Computed values

Crystal; Case; Theory; Remark; Result
the reaction Al(N(CH3)2)2(EtCp)* → Al(N(CH3)2)2* + (EtCp)* on Al/Ir-terminated IrAl(110); -; RPBE//rev-vdW-DF2; -; "activation energy from the adsorbed reactant 0.60 eV; saddle-point energy with respect to the gaseous reactant -0.40 eV"
(101) surface of α-cristobalite SiO2 with 4.9 Q³ silanols/nm²; "band of the bend of OH bonded to Si (the lower in wavenumber of 2 such; 2 modes per cell) at the reacting site after the step Hf-O-H* + HfCl4 → Hf-O-HfCl3* + HCl (earlier: HfCl4 binds at O-H and loses Cl as HCl, then H2O replaces the grafted group's Cl with OH, releasing HCl (three times)), supercell cross-section 1.6 nm²"; rev-vdW-DF2; "such values missed their lab check in r2SCAN+rVV10; the product may have lower forms; less sure, as it couples to atoms that were held"; mean harmonic wavenumber weighted by IR intensity 857 1/cm
gaseous HOBr; name: hypobromous acid; binary-encounter-Bethe (BEB) theory on Hartree-Fock orbitals with an ωB97M-V threshold; not checked against measurements; "ionization rate constant Kiz for Maxwellian electrons at Te = 2 eV 1.3e-16 m³/s; ionization rate constant Kiz for Maxwellian electrons at Te = 3 eV 1.1e-15 m³/s; ionization rate constant Kiz for Maxwellian electrons at Te = 5 eV 7.5e-15 m³/s; ionization rate constant Kiz for Maxwellian electrons at Te = 10 eV 3.9e-14 m³/s"
gaseous SF4Br; name: bromotetrafluorosulfur; binary-encounter-Bethe (BEB) theory on Hartree-Fock orbitals with an ωB97M-V threshold; "not checked against measurements; a species has a lower, rearranged form"; "total cross section for ionization by electron impact at 100 eV 9.92 Å²; total cross section for ionization by electron impact at 200 eV 8.64 Å²; total cross section for ionization by electron impact at 500 eV 5.50 Å²; total cross section for ionization by electron impact at 1000 eV 3.46 Å²"
V_S+V_S pair on adjacent sites of one surface sublayer in unsupported monolayer 1T-ZrS2; -; r2SCAN+rVV10; "depends on the cell's size; not checked against measurements"; Eb (positive means attraction) for neutral pair from neutral constituents -0.18 eV
amorphous In-Ga-Zn oxide (In:Ga:Zn = 2:1:2); "O atom (of a hydroxyl; neighbours Ga at 1.91 Å (which has 4 O), Zn at 2.08 Å (5 O), In at 2.57 Å (6 O); H at 0.997 Å; 1.0 Å from the defect) at interstitial H (charge +1; as a hydroxyl; nearest metals Ga at 2.3 Å, Ga at 2.5 Å, Zn at 2.7 Å, Ga at 3.3 Å and In at 3.3 Å)"; HSE06 on r2SCAN geometries; "such values missed their lab check; a learned potential made the glass; includes a lasting rearrangement of the glass"; "C_Q (e²qQ/h) of ¹⁷O -4.48 MHz; electric-field-gradient (EFG) asymmetry η 0.63"
w-Al0.83Sc0.17N:Gd with Gd at 12.5% of cation sites; zero stress, single Al34Sc8Gd6N48 SQS, homogeneous polarization switching via the nonpolar h-BN-like phase; LDA; -; Psp (half the switching charge along c) 111.5 μC/cm2
isolated system of one neutral carbon atom and one neutral tin atom; vs. Ecm, classical scattering on the repulsive part of V(r), lowest state found; scalar-relativistic Hartree-Fock; not checked against measurements; "transport cross section at 100 eV 2.79 Å²; transport cross section at 300 eV 1.58 Å²; transport cross section at 1000 eV 0.761 Å²; transport cross section at 3000 eV 0.331 Å²"
gaseous InMe(OSiH3); name: methyl(siloxo)indium; ωB97M-V//ωB97X-D3(BJ); -; "positive-ion energy change on relaxing from the neutral's geometry -1.20 eV; E(anion, optimized) − E(anion, neutral geometry) -0.38 eV"
[Ga(C2H6O7P2)(OH)(H2O)3] = [Ga(C2H5O7P2)(OH)(H2O)2]⁻ + H2O + H⁺ in water; ligand, in any protonation state: 1-hydroxyethane-1,1-diphosphonate; r2SCAN-D4/SMD//B3LYP-D4 with 12 explicit outer waters; "the same calculation in ωB97M-V/SMD missed its lab check; the method's mean absolute error on like measurements is 2.6 log units"; dissociation constant (pKa, 25 °C) 5.2
clean (100) surface of TiN; "tetrakis(dimethylamido)molybdenum adsorbed on a full inhibitor layer of aniline (bound by aniline → C6H6N* + ½ H2; 4.5 per nm²), simulation cell cross-section 1.78 nm²"; rev-vdW-DF2//r2SCAN+rVV10; "not checked against measurements; its electronic state is in doubt"; ΔE_ads for the molecularly adsorbed state (negative = stable) -0.62 eV
amorphous InGaZnO4; "In atom (bonded to 4 O; to 5 O without the defect; 2.33 Å from the defect) at an O vacancy (charge +2; the missing O was bonded to 2 In and 1 Ga; nearest metals In at 2.3 Å, In at 2.5 Å, Ga at 3.0 Å, In at 3.2 Å and Ga at 3.4 Å)"; HSE06 on r2SCAN geometries; "such values missed their lab check, which had only other elements; a learned potential made the glass"; ¹¹⁵In NMR quadrupolar coupling parameter C_Q 148 MHz